First-principles data

## Ge1 W1 Zr1 (Ima2), on the lattice of ZrWSi
PBEsol results
mean density of states in a window of roughly ±0.2 eV centred on EF: 0.530 states/eV per atom

## Al2 As1 P1 (P3m1), +3% biaxial strain in the (10-10) plane
GFN1-xTB (tight binding) results
remark: without LO-TO splitting
ω_max(Γ): 367 cm^-1

## Co1 Cu1 In2 (P-6m2), at 12 GPa
PBEsol results
volume: 15 A^3/atom

## YScTa2Ga4As4 (C222), +2% uniaxial strain along [100]
PBEsol results
first-shell Y bond distance (max.): 3.437 Å
average Poisson strain: -0.299 %